[hybrid DFT (HSE06)] N on O's site near the interface of amorphous HfO2 on amorphous In2O3, 2.3 Å into the amorphous In2O3 from interface 1 (remark: one site in one model; a metastable level; the glass itself may hold the carrier; includes a wider rearrangement of the stack; its depth differs with its charge; this method missed its lab check): transition level above valence band of amorphous In2O3 (+6/+5) = 0.95 eV